Computed values

With r²SCAN+U, we obtain for quadruple perovskite YCu₃Fe₄O₁₂ in Im3̄ a square root of the per-axis mean-square displacement (MSD) of Y at 298 K of 0.087 angstrom, a square root of the per-axis mean-square displacement (MSD) of Cu at 298 K of 0.060 angstrom, a square root of the per-axis mean-square displacement (MSD) of Fe at 298 K of 0.062 angstrom and a square root of the per-axis mean-square displacement (MSD) of O at 298 K of 0.074 angstrom. Calculations on ε1-Cu3Ge in Pmmn with r2SCAN yield a square root of the per-axis mean-square displacement (MSD) of Cu at 298 K of 0.094 angstrom and a square root of the per-axis mean-square displacement (MSD) of Ge at 298 K of 0.082 angstrom.